Calculated properties

With r²SCAN ΔSCF on r²SCAN+rVV10 geometries, we obtain for a C atom (in CH3Al; bonded to 3 H and Al) of reacted AlMe3 (split into CH3Al (on W) and 2 × CH3 (on W)) on bare W(110) (coverage 0.88 per nm²) (remark: not checked against measurements; other products may be lower) a core-level C 1s binding-energy shift (relative to C bonded to 3 H and Al in gaseous AlMe3, after adding the adsorbate-free surface's work function) of -1.12 eV, an initial-state part of the C 1s shift (relative to C bonded to 3 H and Al in gaseous AlMe3, after adding the adsorbate-free surface's work function) of 1.00 eV and a final-state (screening) part of the C 1s shift (relative to C bonded to 3 H and Al in gaseous AlMe3, after adding the adsorbate-free surface's work function) of -2.12 eV.

With RPBE ΔSCF on r²SCAN+rVV10 geometries, we obtain for a C atom (bonded to 3 H and C; one of 3 alike) of intact adsorbed GaEt3 on Ir(111)-(2×2)-O (θ = 1/4, fcc sites) (coverage 0.98 per nm²) (remark: not checked against measurements; at best metastable, as a reacted form is lower) a core-level C 1s binding-energy shift (relative to C bonded to 3 H and C in gaseous GaEt3, after adding the adsorbate-free surface's work function) of -1.39 eV.

With HSE06 ΔSCF on r²SCAN geometries, we obtain for interstitial F next to interstitial O in 4H-SiC (space group P63mc) (4H polytype, charge +1, on the C site with 4 Si at 1.88 to 1.90 Å, atom: C with 1 O at 1.40 Å, 1 F at 1.46 Å and 2 Si at 1.87 Å, 1.4 Å from the defect) (remark: such values missed their lab check) a core-level C 1s binding-energy shift (relative to the same site in the perfect crystal) of 4.98 eV and a core-level C 1s binding-energy shift (relative to the mean over C's sites in the perfect crystal) of 4.96 eV.

Calculations on a C atom (in C7H10Pt; bonded to 3 C and Pt) of reacted Pt(MeCp)Me3 (split into C7H10Pt (on Co) and 2 × CH3 (on Co)) on Co(0001) (clean surface) (coverage 1.19 per nm²) with PBEsol ΔSCF on r²SCAN+rVV10 geometries (remark: not checked against measurements; other products may be lower) yield a core-level C 1s binding-energy shift (relative to C bonded to 3 C and Pt in gaseous Pt(MeCp)Me3, after adding the adsorbate-free surface's work function) of -1.18 eV.

With HSE06 ΔSCF on r²SCAN+rVV10 geometries, we obtain for a C atom (in C6H16HfN2; bonded to 3 H and N; C-N 1.45 Å) of the adsorbed product of the step O-H* + O-Hf(NEtMe)3* → (O)2Hf(NEtMe)2* + HNEtMe (earlier: Hf(NEtMe)4 binds at O-H and loses NEtMe as HNEtMe) on hydroxylated monoclinic HfO2(-111) surface (2.3 terminal OH/nm², 2.3 bridging OH/nm²) (coverage 0.76 per nm²) (remark: not checked against measurements; the product may have lower forms) a core-level C 1s binding-energy shift (relative to C bonded to 3 H and N in gaseous Hf(NEtMe)4) of -0.14 eV.

Calculations on a C atom (in C5H7O2; bonded to H and 2 C) of reacted acetylacetone (enol) (split into C5H7O2 (on Al) and H (on O)) on clean (0001)-oriented α-Al2O3 surface (coverage 0.73 per nm²) with HSE06 ΔSCF on r²SCAN+rVV10 geometries (remark: not checked against measurements; other products may be lower) yield a core-level C 1s binding-energy shift (relative to C bonded to H and 2 C in gaseous Hacac) of -0.32 eV.

Calculations on a C atom (in CH3; bonded to 3 H, and to Si of the surface) of reacted BMe3 (split into C2H6B (on Si) and CH3 (on Si)) on unpassivated silicon (100) in the p(2×2) tilted-dimer structure (coverage 0.85 per nm²) with r²SCAN ΔSCF on r²SCAN+rVV10 geometries (remark: not checked against measurements; other products may be lower) yield a core-level C 1s binding-energy shift (relative to C bonded to 3 H and B in gaseous BMe3) of -1.00 eV, an initial-state part of the C 1s shift (relative to C bonded to 3 H and B in gaseous BMe3) of 1.32 eV and a final-state (screening) part of the C 1s shift (relative to C bonded to 3 H and B in gaseous BMe3) of -2.32 eV.

Calculations on a C atom (bonded to H, 2 C and Co, and to 2 Mo of the surface) of intact adsorbed CoCp2 on Mo(110) (clean surface) (coverage 0.89 per nm²) with r²SCAN ΔSCF on r²SCAN+rVV10 geometries (remark: not checked against measurements; partly dissociated, with a bond stretched by over 18%) yield a core-level C 1s binding-energy shift (relative to C bonded to 4 H in gaseous CH4, after adding the adsorbate-free surface's work function) of -1.36 eV, an initial-state part of the C 1s shift (relative to C bonded to 4 H in gaseous CH4, after adding the adsorbate-free surface's work function) of 3.04 eV and a final-state (screening) part of the C 1s shift (relative to C bonded to 4 H in gaseous CH4, after adding the adsorbate-free surface's work function) of -4.40 eV.